DFT (r2SCAN) gives Bi4ZnO9 (P2/c, monoclinic) a volume per atom of 14.4 Å³ per atom.
r2SCAN+rVV10 gives antifluorite silver telluride a magnetic moment of 0.00 Bohr magnetons per atom.
PBEsol, with HSE06's band energies gives MgCdZn2S4 (I-4, tetragonal) (carriers: electrons) a percentage of n-type resistivity due to acoustic-phonon scattering, rounded to the nearest 5% of 0.00 % and an electron density-of-states effective mass (HSE06) of 0.22 mₑ.
r2SCAN, for the best-conducting or the mean polarisation gives Sc2AsSe (I41/amd) a first plasmon energy Ep (best-conducting or mean polarisation) of 1.39 eV.